Calculated properties

Pd solute at the Σ5(210)[001] STGB in fcc Cu (one solute atom per 0.86 nm²) was studied in r²SCAN (remark: only its sign was checked against measurements), where its Rice-Wang change in the work of separation per solute atom (negative if embrittling) (solute left where the cleavage finds it) equals 0.29 eV and its change in the work of separation per area (solute left where the cleavage finds it) equals 0.05 J/m².
Ti solute atom at the [0001]-tilt Σ7 (21-30) symmetric GB in hexagonal close-packed Ru (one solute atom per 0.61 nm²) was studied in r²SCAN (remark: only its sign was checked against measurements; the host has moments that may be an artifact), where its Rice-Wang change in the work of separation per solute atom (negative if embrittling) (solute left where the cleavage finds it) equals 0.31 eV and its change in the work of separation per area (solute left where the cleavage finds it) equals 0.08 J/m².
interfacial Cl in the Mo(110)/N-TaN(0001) coincidence interface (N-terminated TaN, WC structure type) (one solute atom per 1.05 nm², matched at 15:14 surface cells, rotated by 0.4°, TaN strained by 1.4% and -0.7%) was studied in RPBE (remark: the same calculation in r2SCAN missed its lab check; an idealized interface, with no sites tried inside the TaN; the fracture surfaces are metastable), where its Rice-Wang change in the work of separation per solute atom (negative if embrittling) (solute on the Mo fracture surface) equals -4.93 eV.
Within RPBE, Co at the Σ3 (111)[1-10] symmetric tilt grain boundary of bcc W (one solute atom per 0.70 nm²) (remark: only its sign in r2SCAN was checked against measurements) is found to have a Rice-Wang change in the work of separation per solute atom (negative if embrittling) (solute at its most stable site on either fracture surface) of 0.31 eV.